Q: What does r²SCAN give for SrSn(AsO4)2 in P-3?
A: The bulk modulus B0 is 50 GPa.

Task: estimate the r²SCAN result for AuSe2 in P21/m.
Answer: bulk modulus B0 30 GPa

Q: What does r²SCAN give for Ag7Ga in Fm-3m?
A: The bulk modulus B0 is 103 GPa.

Q: What does r²SCAN give for Y2IrGeSi in C2/m?
A: The bulk modulus B0 is 110 GPa.

Q: What does r²SCAN give for FeIr2 in Cmcm?
A: The bulk modulus B0 is 281 GPa.

Task: estimate the r2SCAN+U result for Sr3NiIrO6 in R-3c.
Answer: bulk modulus B0 120 GPa

Task: estimate the r²SCAN result for Pt5ZnGa2 in Cmmm.
Answer: bulk modulus B0 218 GPa

Task: estimate the r²SCAN result for sulvanite-type copper tantalum sulfide.
Answer: bulk modulus B0 42 GPa